DFT results

We ran r2SCAN shifted to the HSE06 gap on NaAcCr2O8 (I-4m2) and found that its n(E ⊥ c) at 589 nm is 2.04 and its refractive index at 589 nm for light polarized along c is 2.16.
When Sr2CeMnO6 (P21/c) is calculated with r2SCAN+U shifted to the HSE06 gap, the refractive index for 589 nm light polarised parallel to the b-axis is 2.33, the refractive index at 589 nm at 9° to the c axis is 2.33 and the refractive index n for 589 nm light polarised nearly normal to the b–c plane is 2.34.
When Na2Rh2GeO6 (C2/m) is calculated with r2SCAN shifted to the HSE06 gap, the n(589 nm, E ⊥ ab) is 1.94, the refractive index for 589 nm light polarised parallel to the b-axis is 2.24 and the refractive index along the a axis at 589 nm is 2.26.
When Nd3GaO6 (Cmc21) is calculated with r2SCAN shifted to the HSE06 gap, the refractive index along the a axis at 589 nm is 1.97, the refractive index for 589 nm light polarised parallel to the b-axis is 1.97 and the refractive index at 589 nm for light polarized along c is 1.99.
When NaOsH2Cl8 (C2/m) is calculated with r2SCAN+rVV10 shifted to the HSE06 gap, the refractive index at 589 nm for light polarized along c is 2.12, the refractive index for 589 nm light polarised parallel to the b-axis is 2.25 and the refractive index n at 589 nm for polarisation normal to (100) is 2.41.
When CsLuFeS3 (Cmcm) is calculated with r2SCAN+rVV10 shifted to the HSE06 gap, the refractive index along the a axis at 589 nm is 3.62, the refractive index for 589 nm light polarised parallel to the b-axis is 2.11 and the refractive index at 589 nm for light polarized along c is 3.02.
We ran r2SCAN shifted to the HSE06 gap on Na4GaCl5 (C2/m) and found that its refractive index for 589 nm light polarised parallel to the b-axis is 1.76, its refractive index n at 589 nm for polarisation normal to (100) is 1.77 and its refractive index at 589 nm for light polarized along c is 1.78.
We ran r2SCAN+rVV10 shifted to the HSE06 gap on YMnInTe3 (Pnma) and found that its refractive index along the a axis at 589 nm is 3.96, its refractive index for 589 nm light polarised parallel to the b-axis is 4.06 and its refractive index at 589 nm for light polarized along c is 3.77.
When ZrVO4 (I41md) is calculated with r2SCAN+U shifted to the HSE06 gap, the n(E ⊥ c) at 589 nm is 2.74 and the refractive index at 589 nm for light polarized along c is 2.80.
When NaBePO4 (beryllonite, P21/c) is measured, the refractive index is 1.558 (at 589 nm, monoclinic mineral). When NaBePO4 (I-4) is calculated with r2SCAN shifted to the HSE06 gap, the n(E ⊥ c) at 589 nm is 1.54 and the refractive index at 589 nm for light polarized along c is 1.53.
When Li2CeS3 (C2/m) is calculated with r2SCAN shifted to the HSE06 gap, the n(589 nm, E ⊥ ab) is 2.77, the refractive index for 589 nm light polarised parallel to the b-axis is 2.93 and the refractive index along the a axis at 589 nm is 2.95.
We ran r2SCAN+rVV10 shifted to the HSE06 gap on KLiNp2Cl8 (P-1) and found that its RI at 589 nm (vibration direction 36° from a) is 1.70, its refractive index at 589 nm in a direction 43° from the b axis is 1.76 and its refractive index at 589 nm at 18° to the c axis is 1.83.
We ran r2SCAN shifted to the HSE06 gap on Ba2CePoO6 (R-3) and found that its n(E ⊥ c) at 589 nm is 2.34 and its refractive index at 589 nm for light polarized along c is 2.31.
When Ba3B2N4 (P212121) is calculated with r2SCAN shifted to the HSE06 gap, the refractive index along the a axis at 589 nm is 2.07, the refractive index for 589 nm light polarised parallel to the b-axis is 2.24 and the refractive index at 589 nm for light polarized along c is 2.03.
We ran r2SCAN+rVV10 shifted to the HSE06 gap on C15H8ClNO2 (P-1) and found that its refractive index at 589 nm in a direction 31° from the b axis is 1.56, its RI at 589 nm (vibration direction 34° from a) is 2.10 and its refractive index at 589 nm at 48° to the c axis is 2.45.
When AgScS2 (C2/m) is calculated with r2SCAN shifted to the HSE06 gap, the refractive index at 589 nm at 10° to the c axis is 2.75, the refractive index for 589 nm light polarised parallel to the b-axis is 2.86 and the RI at 589 nm (vibration direction 21° from a) is 2.97.